Calculated properties

## diamond cubic elemental silicon, (V_Si + Ge_Si) complex, charge +1, spin 1/2, about Cs symmetry, nucleus: Si with 3 Si at 2.34 to 2.37 Å, 3.86 Å from the atom with the most spin, mean of 2 alike
r²SCAN on HSE06 geometries results
remark: sensitive to the k-mesh; rough, as it's sensitive to the k-mesh; the isotropic part lacks core polarization
²⁹Si isotropic hyperfine coupling constant: -27.1 MHz
axial spin-dipolar term b of the ²⁹Si A-tensor (A∥ = a_iso + 2b): -1.53 MHz